DFT results

HISS run on Al-on-Si substitutional center near the interface of SiO2 with the polar basal planes of 4H-SiC, SiO2 on Si-face 4H-SiC(0001), interface 1, 5.9 Å deep in the 4H-SiC, site with 4 C neighbours (remark: one site in one model; shallow levels aren't counted) finished: thermodynamically stable charge state with EF at the 4H-SiC valence band maximum = 0.00 e, thermodynamically stable charge state with the Fermi level at the 4H-SiC CBM = -1 e